Calculated properties

NbMnRuIr [F-43m], -0.5% biaxial strain in the (111) plane by GGA-PBEsol (remark: without LO-TO splitting) => maximum zone-center phonon frequency (no LO-TO splitting) 234 cm^-1
H3SBr [R3m], +3% uniaxial strain along [1-100], other dimensions held by DD-r2SCANH => computed electronic band gap 6.82 eV
TiRhPt [P6$_3$/mmc] by r²SCAN => ΔE$_f$ -0.87 eV/atom
Al$_3$P$_2$As [C222] by r2SCAN+SOC => volume per atom 21.3 Å³/atom
CdSb$_2$ [Pna2$_1$] by r²SCAN => computed electronic band gap 0.91 eV
Ca$_3$Li$_2$Zn$_2$P$_4$ [P$\bar{3}$m1] by HSE => B$_0$ 61 GPa
Al$_4$BAs$_3$Bi$_2$ [R3m] by N12 (remark: doubtful: it includes the strain energy of another functional's geometry) => ΔE$_f$ 0.22 eV/atom
WPt$_2$Se$_4$Te$_2$ [C2/m] by rVV10 => volume per atom 24.3 Å³/atom
MgBi2O6 [P42/mnm], +3% uniaxial strain along [001], other dimensions held by PET-OMat-S+D3(BJ) (machine-learned potential) => strain energy 9.211 meV per atom, longitudinal stress in uniaxial tension (+) or compression (−) 7.260 GPa
Al$_3$As$_2$N [Cmc2$_1$] by GGA-PBEsol => ΔE$_f$ -0.66 eV/atom
Zr$_2$As [I4/mmm], +2% uniaxial strain along [001], other dimensions held by LDA => D(E) averaged from about 0.2 eV below to about 0.2 eV above E$_F$ 0.626 states/eV per atom
RbAuC$_2$ [P4/mmm], -3% uniaxial strain along [001] by GGA-PBEsol => computed electronic band gap 1.64 eV